Simulation summary

## 1T-HfTe2 (No. 164), Te-site I, 1 in 18
HSE06+D3(BJ) results
density of states within about 0.4 eV of the Fermi level: 0.216 states/eV per atom